DFT results

We ran optB88-vdW//rev-vdW-DF2 on the reaction acac* → CH3C(O)CHC(CH2)O* + H* on Si-terminated MnP-type RhSi(011) (axes b < a < c) (acac: acetylacetonate) (remark: the same calculation in rev-vdW-DF2 missed its lab check) and found that its activation barrier from the adsorbed reactant is 0.51 eV.

When HfSi2 (Cmcm) (0.2 at.% excess Si) is calculated with PBEsol + transition-state theory with r²SCAN vibrations (remark: the same calculation in r2SCAN missed its lab check on diffusion in compounds; a lower path may exist), the Arrhenius activation energy at 300 °C of the net-transport (not tracer) diffusivity of Hf (along b) is 6.49 eV, the log10 of the net-transport (not tracer) diffusivity of Hf in cm²/s at 100 °C (along b) is -87.2, the log10 of the net-transport (not tracer) diffusivity of Hf in cm²/s at 300 °C (along b) is -56.6 and the log10 of the net-transport (not tracer) diffusivity of Hf in cm²/s at 400 °C (along b) is -48.1.